DFT results

SrMgZn$_2$HF$_7$ in Amm2 was studied in HSE06 hybrid DFT, where its mean distance from H to its 2 nearest neighbours equals 1.920 Å.